First-principles data

r2SCAN gives an O atom (bonded to 2 Ga and 1 Zn at 1.86 to 2.01 Å) in amorphous Ga-Zn mixed oxide with a molar Ga-to-Zn ratio of 2:1 (defect-free, quenched sample 7) (remark: such values missed their lab check; a learned potential made the glass) an oxygen-17 quadrupolar coupling C_Q of 4.69 MHz and an EFG asymmetry parameter η of 0.25.